compound & symmetry & case & method & result \\
\hline
tetragonal V$_{2}$Pd & P4/nmm, #129 & at 2 GPa & r2SCAN-L & volume per atom 14 Å3/atom \\
tetragonal Nb$_{2}$Rh$_{2}$In & I4/mmm, #139 & - & r²SCAN & volume per atom 17 Å3/atom \\
hexagonal Ga$_{2}$C & P6$_{3}$/mmc, #194 & - & PET-MAD-S 1.6 (machine-learned potential) & formation enthalpy 0.4 eV per atom \\
ScIrGa2 & Cmcm & - & PET-OMat-S (machine-learned potential) & volume per atom 17 Å3/atom \\
monoclinic Ca$_{2}$ICl$_{3}$ & Cm, #8 & - & r2SCAN+D3(BJ) & highest zone-center phonon frequency of the computed cell 277.4 1/cm; mixing energy relative to CaI$_{2}$ and CaCl$_{2}$ in the R-3m structure 15.55 meV/atom \\
tetragonal Ti$_{4}$Zn & I4/mmm, #139 & -2.4% (100) biaxial strain & HSEsol & near-Fermi-level density of states (DOS, window half-width ≈ 0.2 eV) 0.769 states/eV per atom; elastic strain energy 15.91 meV/atom; average in-plane stress (tensile positive) -6.701 GPa \\
MgCd2WO6 & R3 & at 7.5 GPa & r²SCAN & cell parameter a 5.363 Å; unit cell dimension c 13.32 Å; density ρ 7.943 g/cm^3; mean nearest-neighbour distance 1.976 Å; min. W–1NN distance 1.911 Å; d$_{max}$ from W to its first coordination shell 1.912 Å \\
orthorhombic Pb$_{3}$CdTe$_{4}$ & Pmmm, #47 & - & HSE & volume per atom 33 Å3/atom \\